optB88-vdW on rev-vdW-DF2 geometries run on bare (001) surface of the monoclinic polymorph of HfO₂, ordered monolayer of the carboxylic acid C5H10O2 (R-COOH → RCOO* + H*, R = butyl, H* on a surface anion) (remark: not checked against measurements; a small difference, which magnifies errors; at one density or more, includes a rearrangement of the surface) finished: reaction energy per added molecule (on going from 2.53 to 3.79 per nm², negative if favourable) = -2.4 eV